Calculated properties

PBE0-D3(BJ)/SMD//B3LYP-D4 run on the aqueous cleavage of the Ge-Ge bond of Ge(OH)F2-GeH3 (a cluster model of germanium) by HF, 3 further explicit waters, etchant at 1 mol/L, associative path (remark: this method missed its lab check; the change with temperature is unreliable; ωB97M-V's barriers for Ge and SiGe are far above those from measured etch rates) finished: common logarithm of the transition-state theory (TST) rate per bond per second in 1 molar etchant at 80 °C = -17.6